Task: estimate the PW91 result for a (100)-oriented surface of Li2BaSi (space group Pmmn, #59) (7.0 Å thick) (remark: doubtful: it includes the strain energy of another functional's geometry).
Answer: surface energy σ 0.79 J/m2

Q: What does CHGNet 0.3.0 (machine-learned potential) give for the (10-10) surface of NbReSi (space group P-62m) (11.8 Å film)?
A: The surface energy σ is 1.30 J/m2.